Calculated properties

Compound	Symmetry	System	Method	Result
rhombohedral TiScN2	R-3m	spin-orbit: if heavy	r2SCAN	electrical resistivity due to phonon scattering at 300 K in the direction of highest conductivity (r²SCAN plus any spin-orbit coupling correction) 14.61 μΩ cm; ratio of worst-direction to best-direction resistivity in r2SCAN, after any SOC correction 1.07; ρph(77 K) from Ziman's formula (r2SCAN, with any SOC correction) 0.74 μΩ cm; r2SCAN phonon-limited temperature coefficient of resistivity α at 300 K with any correction for spin-orbit coupling 0.489 % per K; Drude relaxation time at 300 K (r2SCAN, with any spin-orbit correction) 9.7 fs; unscreened free-carrier plasma energy (r2SCAN meta-GGA, any SOC correction included) 5.74 eV
Y4AsS3	Pm-3m	spin-orbit: if heavy	r2SCAN	electrical resistivity due to phonon scattering at 300 K in the direction of highest conductivity (r²SCAN plus any spin-orbit coupling correction) 23.34 μΩ cm; ratio of worst-direction to best-direction resistivity in r2SCAN, after any SOC correction 1.00; ρph(77 K) from Ziman's formula (r2SCAN, with any SOC correction) 3.85 μΩ cm; r2SCAN phonon-limited temperature coefficient of resistivity α at 300 K with any correction for spin-orbit coupling 0.360 % per K; electron momentum relaxation time at 300 K (Drude model) 6.74 fs; unscreened plasma frequency ωp from the r²SCAN functional 5.58 eV